Computed values

Compound & Case & Theory & Remark & Result \\
\hline
a-SiO$_{2}$ with a surface OH coverage of 4.1 per nm² & reaction O-H* + CoCp2 → O-Co(C5H5)* + CpH (CoCp2 = bis(cyclopentadienyl)cobalt) at a full inhibitor layer of (dimethylamino)trimethylsilane (bound by SiMe3(NMe2) + H* → SiC3H9* + C2H7N; 2.8 per nm²), cell footprint 1.45 nm², gas pressure set to 10 Pa & transition-state theory on r2SCAN+rVV10 & not checked against measurements; a higher saddle may lie on the way; a spectator ligand has slipped on or left its metal; from a constrained structure, not a true saddle; one patch of a glass that a learned potential made; the slab has a lower form; with estimated vibrations & log10 of the net rate per site in s⁻¹ at 150 °C, ignoring competing reactions -29.6; log10 of the net rate per site in s⁻¹ at 250 °C, ignoring competing reactions -24.1; log10 of the net rate per site in s⁻¹ at 350 °C, ignoring competing reactions -20.4 \\
amorphous Si$_{3}$N$_{4}$ with 4.3 NH$_{2}$ and 4.3 NH per 100 Å² of surface & reaction [C11H19O2]* + Ru(tmm)(CO)3 → [C11H19O2]Ru(tmm)(CO)2* + CO (Ru(tmm)(CO)3 = tricarbonyl(trimethylenemethane)ruthenium) at a full inhibitor layer of 2,2,6,6-tetramethyl-3,5-heptanedione (enol) (bound by Hthd + NH2* → C11H19O2* + NH3; 1.7 per nm²), cell footprint 1.16 nm², gas pressure set to 10 Pa & transition-state theory on HSE06-D3(BJ)//r2SCAN+rVV10 & not checked against measurements; an unconfirmed saddle; its edge-sharing tetrahedra may be unusually reactive; one patch of a glass that a learned potential made; the slab has a lower form; with estimated vibrations & log10 of the net rate per site in s⁻¹ at 150 °C, ignoring competing reactions -25.9; log10 of the net rate per site in s⁻¹ at 250 °C, ignoring competing reactions -21.0; log10 of the net rate per site in s⁻¹ at 350 °C, ignoring competing reactions -17.6 \\
hydrogen-terminated silicon (110) surface with one H atom on each topmost Si & reaction Si-H* + BuSH → Si-SBu* + H2 (BuSH = butanethiol), cell footprint 1.25 nm², gas pressure set to 10 Pa & transition-state theory on HSE06-D3(BJ)//r2SCAN+rVV10 & r2SCAN+rVV10 missed its lab check on sticking probabilities; with estimated vibrations & log10 of the net rate per site in s⁻¹ at 150 °C, ignoring competing reactions -16.4; log10 of the net rate per site in s⁻¹ at 250 °C, ignoring competing reactions -13.4; log10 of the net rate per site in s⁻¹ at 350 °C, ignoring competing reactions -11.3; log10 of the net rate per site in s⁻¹ at 450 °C, ignoring competing reactions -9.8 \\
a-HfO$_{2}$ with a surface OH coverage of 6.7 per nm² & reaction Hf(NMe2)4 → HfC8H24N4(H)* (in which the surface's O-H bond parts, with what it took from the surface in brackets; Hf(NMe2)4 = tetrakis(dimethylamido)hafnium) at a full inhibitor layer of trimethoxy(phenyl)silane (bound by SiPh(OMe)3 + H* → SiC8H11O2* + CH4O; 2.5 per nm²), cell footprint 1.19 nm², gas pressure set to 10 Pa & transition-state theory on HSE06-D3(BJ)//r2SCAN+rVV10 & not checked against measurements; a product has no bond to the surface, and might desorb; a surface atom is drawn up, over an unknown barrier; an unconfirmed saddle; one patch of a glass that a learned potential made; the product can fall back, so it assumes a further step that takes 1 s; with estimated vibrations & log10 of the net rate per site in s⁻¹ at 150 °C, ignoring competing reactions -32.6; log10 of the net rate per site in s⁻¹ at 250 °C, ignoring competing reactions -30.3; log10 of the net rate per site in s⁻¹ at 350 °C, ignoring competing reactions -28.8 \\